Calculated properties

Within PBE, the (110) surface of Ta2WRu [P4/mmm] (11.2 Å film) is found to have a density of states N(E) averaged over approximately EF ± 0.2 eV of 0.746 states/eV per atom.
Cd4SeS2Te [Pm] was studied in HSE06@PBE, where its theoretical band gap equals 1.03 eV.